Task: estimate the transition-state theory on optB88-vdW//r2SCAN+rVV10 result for the reaction O-H* + ZrCl4 → O-ZrCl3* + HCl on amorphous SiO2 with 4.1 OH/nm² (1.45 nm² surface unit cell, gas-phase pressure of 10 Pa) (remark: not checked against measurements; one patch of a glass that a learned potential made; the slab has a lower form).
Answer: −kB d ln k_des/d(1/T) of the gaseous product at 250 °C 0.41 eV and log10 of the desorption rate constant of the gaseous product in s⁻¹ at 250 °C 11.7

Q: What does transition-state theory on optB88-vdW//r2SCAN+rVV10 give for the reaction NH2* + CF3COOH → O2CCF3* + NH3 on amorphous Si3N4 film surface with NH2 and NH site densities of 4.3 and 4.3 nm⁻², respectively (1.16 nm² surface unit cell, gas-phase pressure of 10 Pa) (remark: not checked against measurements; its edge-sharing tetrahedra may be unusually reactive; one patch of a glass that a learned potential made; the slab has a lower form)?
A: The −kB d ln k_des/d(1/T) of the gaseous product at 250 °C is 0.42 eV and the log10 of the desorption rate constant of the gaseous product in s⁻¹ at 250 °C is 11.0.

Q: What does transition-state theory on optB88-vdW//r2SCAN+rVV10 give for the reaction O-H* + SiH3Me → O-SiH2Me* + H2 (SiH3Me = methylsilane) on amorphous HfO2 with 6.7 OH/nm² (1.19 nm² surface unit cell, gas-phase pressure of 10 Pa) (remark: not checked against measurements; one patch of a glass that a learned potential made; other bonds change too)?
A: The −kB d ln k_des/d(1/T) of the gaseous product at 250 °C is 0.01 eV and the log10 of the desorption rate constant of the gaseous product in s⁻¹ at 250 °C is 12.7.